| compound | space group | system | functional | remark | result |
|---|---|---|---|---|---|
| Co₄NiSi₅ | P4/m | neutral nickel-on-cobalt antisite, 30-atom simulation cell | MS0 | - | density of electronic states g(E) within roughly 0.4 eV on either side of the Fermi level 0.402 states/eV per atom; spin polarization near the Fermi level -18.38 %; net spin magnetic moment per cell 5.181 μB; maximum site-projected spin moment 0.781 μB |
| Bi2Te3-type In₂Te₃ | - | substitutional gold on the indium site, Au doping level: 7.14% | r²SCAN+D3(BJ)-ATM | - | density of electronic states g(E) within roughly 0.4 eV on either side of the Fermi level 0.332 states/eV per atom |
| As₄MoP₄Ta₃ | Cm | - | r²SCAN | - | density of electronic states g(E) within roughly 0.4 eV on either side of the Fermi level 0.274 states/eV per atom |
| AuAg8In3 | P3m1 | - | DFT-LDA | doubtful | density of electronic states g(E) within roughly 0.4 eV on either side of the Fermi level 0.257 states/eV per atom |
| AuIn₂Pd₈ | Immm | - | HSE | - | density of electronic states g(E) within roughly 0.4 eV on either side of the Fermi level 0.309 states/eV per atom |
| SbSi₂Te₃Y₆ | P1̄ | neutral yttrium vacancy defect (next to 3 Si and 3 Te), 36-atom simulation cell | HSE | - | density of electronic states g(E) within roughly 0.4 eV on either side of the Fermi level 0.184 states/eV per atom |
| Mo₃S₅Se₃Ti | Cm | - | r²SCAN+rVV10 | - | density of electronic states g(E) within roughly 0.4 eV on either side of the Fermi level 0.294 states/eV per atom |
| AgCo | P3̄m1 | substitutional cadmium on the silver site (site 3 of 3), Cd doping level: 16.7% | TASK | - | density of electronic states g(E) within roughly 0.4 eV on either side of the Fermi level 0.654 states/eV per atom; spin polarization near the Fermi level -64.76 %; net spin magnetic moment per cell 11.51 μB; maximum site-projected spin moment 2.063 μB |
| AgSe₃Sn₂Te | R3̄m | neutral silver vacancy defect, 28-atom simulation cell | HSE | - | density of electronic states g(E) within roughly 0.4 eV on either side of the Fermi level 0.316 states/eV per atom |
| Ga₃RhSr | I4mm | - | HSE | - | density of electronic states g(E) within roughly 0.4 eV on either side of the Fermi level 0.414 states/eV per atom |
| ordered TiSi₀.₇₅Ge₀.₂₅ | P2/m | - | v2-sregTM | - | density of electronic states g(E) within roughly 0.4 eV on either side of the Fermi level 0.577 states/eV per atom |
| Al₄Ca₂CuGa₃ | P4̄m2 | neutral calcium vacancy defect, 30-atom simulation cell | HISS | - | density of electronic states g(E) within roughly 0.4 eV on either side of the Fermi level 0.230 states/eV per atom |
| ThSi2-type YSi2 | I41/amd | Sr substituting for Y, 1 in 10 | PBEsol+SOC | - | density of electronic states g(E) within roughly 0.4 eV on either side of the Fermi level 0.430 states/eV per atom |
| Ba₃O₉Ru₂Zn | P3̄m1 | - | SOGGA | - | density of electronic states g(E) within roughly 0.4 eV on either side of the Fermi level 0.587 states/eV per atom |
| Ti4Cu2O | Fd-3m | - | DFT-LDA | - | density of electronic states g(E) within roughly 0.4 eV on either side of the Fermi level 0.974 states/eV per atom; spin polarization near the Fermi level -0.76 %; maximum site-projected spin moment 0.050 μB |
| Ge₄Ir | P3₁21 | substitutional lutetium on the iridium site, 1 of 6 replaced | HSE | - | density of electronic states g(E) within roughly 0.4 eV on either side of the Fermi level 0.233 states/eV per atom |
| AgZnIn | P3m1 | Mg substituting for In, 1 in 9 | v2-sregTM | doubtful | density of electronic states g(E) within roughly 0.4 eV on either side of the Fermi level 0.305 states/eV per atom |
| Ti8Ag4Al19Fe | I4/mmm | - | GGA-PBEsol | - | density of electronic states g(E) within roughly 0.4 eV on either side of the Fermi level 0.490 states/eV per atom; spin polarization near the Fermi level -9.29 %; maximum site-projected spin moment 1.938 μB |
| Cu₂SnTe₃ | Cm | substitutional sodium on the tin site, 1 of 5 replaced | HSE | - | density of electronic states g(E) within roughly 0.4 eV on either side of the Fermi level 0.287 states/eV per atom |
| Se₈SnTi₂Zr | C2/m | neutral selenium vacancy defect (next to 1 Sn, 1 Ti and 1 Zr), 36-atom simulation cell | r²SCAN+rVV10 | - | density of electronic states g(E) within roughly 0.4 eV on either side of the Fermi level 0.160 states/eV per atom |
| D022 Pd₃V | - | substitutional molybdenum on the vanadium site, 1 of 8 replaced | r²SCAN | - | density of electronic states g(E) within roughly 0.4 eV on either side of the Fermi level 0.843 states/eV per atom; spin polarization near the Fermi level 36.07 %; maximum site-projected spin moment 1.644 μB |
| Heusler AlCu₂Hf | - | neutral aluminum vacancy defect, 32-atom simulation cell | r²SCAN+SOC | - | density of electronic states g(E) within roughly 0.4 eV on either side of the Fermi level 0.302 states/eV per atom |
| Ti3TaNb3C7 | R3m | Cl substituting for C (site 5 of 7), 3.57% Cl | r²SCAN+SOC | doubtful: the average over energy may be far from the value at the Fermi level itself, and can even change the other way | density of electronic states g(E) within roughly 0.4 eV on either side of the Fermi level 0.277 states/eV per atom |
| Sc2TeSe | R3m | - | GGA-PBEsol | - | density of electronic states g(E) within roughly 0.4 eV on either side of the Fermi level 0.421 states/eV per atom; GH 48.35 GPa; polycrystalline Young's modulus (Hill) 121.1 GPa; elastic modulus C11 131.7 GPa; elastic modulus C12 43.41 GPa; elastic modulus C13 60.64 GPa |
| MnP₂Ti₆ | P31m | - | r²SCAN-L | - | density of electronic states g(E) within roughly 0.4 eV on either side of the Fermi level 1.017 states/eV per atom |
| NSn₃Zr₅ | P6₃/mcm | neutral zirconium self-interstitial, 36-atom simulation cell | v2-sregTM | - | density of electronic states g(E) within roughly 0.4 eV on either side of the Fermi level 0.527 states/eV per atom |
| Nb₅Te₄ | I4/m | - | GGA-PBEsol | - | density of electronic states g(E) within roughly 0.4 eV on either side of the Fermi level 0.620 states/eV per atom |
| Li2CuAs | P-3m1 | Cd substituting for Li, 1 in 36 | HSE | - | density of electronic states g(E) within roughly 0.4 eV on either side of the Fermi level 0.046 states/eV per atom |
| La2Pd5Zn2 | P4/mmm | - | GGA-PBEsol | - | density of electronic states g(E) within roughly 0.4 eV on either side of the Fermi level 0.432 states/eV per atom |
| HfIr₄TiZn₂ | P4/mmm | neutral hafnium vacancy defect, 32-atom simulation cell | HSE | - | density of electronic states g(E) within roughly 0.4 eV on either side of the Fermi level 0.244 states/eV per atom |
| B₄Mo₃V₃ | C2 | substitutional niobium on the vanadium site (6-fold site), 1 of 9 replaced | GGA-PBEsol | - | density of electronic states g(E) within roughly 0.4 eV on either side of the Fermi level 0.457 states/eV per atom |
| Al₅Mo | C2/c | substitutional antimony on the molybdenum site, 1 of 6 replaced | GGA-PBEsol | - | density of electronic states g(E) within roughly 0.4 eV on either side of the Fermi level 0.374 states/eV per atom |